DFT results

## Ca₂CdBi₂ (Cmc2₁), keeping the Sr₂CdBi₂ lattice
PBEsol results
remark: without LO-TO splitting
highest zone-center phonon: 179 cm⁻¹

## ScPt₂Zn₃ (P6/mmm), +1% (0001) biaxial strain
HSE06 results
remark: without LO-TO splitting
highest zone-center phonon: 283 cm⁻¹

## NbW₂Pd₃ (P4/mmm)
PBEsol results
remark: without LO-TO splitting
highest zone-center phonon: 204 cm⁻¹

## ordered Sr₀.₅Ca₀.₅PdSi (P4mm)
PET-OMat-S (machine-learned potential) results
remark: without LO-TO splitting
highest zone-center phonon: 259 cm⁻¹

## C15 TaV₂, -3% strain along [110], no Poisson relaxation
PET-OMat-S (machine-learned potential) results
remark: without LO-TO splitting
highest zone-center phonon: 374 cm⁻¹

## TiFeCoSi (F4̄3m)
r2SCAN results
remark: without LO-TO splitting
highest zone-center phonon: 338 cm⁻¹

## InPdAu₆ (I4/mmm)
r2SCAN results
remark: without LO-TO splitting
highest zone-center phonon: 151 cm⁻¹

## AgCu₂VSe₄ (P4̄2m)
PBEsol results
remark: without LO-TO splitting
highest zone-center phonon: 338 cm⁻¹

## AgZn₂AlO₄ (I4̄2m)
PET-OMat-S (machine-learned potential) results
remark: without LO-TO splitting
highest zone-center phonon: 699 cm⁻¹

## ordered HgS₀.₅Se₀.₅ (P3m1)
Stillinger-Weber (force field) results
remark: without LO-TO splitting
highest zone-center phonon: 339 cm⁻¹

## PbZnSnTe₃ (Imm2), keeping the PbCdSnTe₃ lattice
PBEsol results
remark: without LO-TO splitting
highest zone-center phonon: 116 cm⁻¹

## NiCuTe (F-43m), -2% biaxial strain in the (001) plane
LDA results
remark: without LO-TO splitting
highest zone-center phonon: 236 cm⁻¹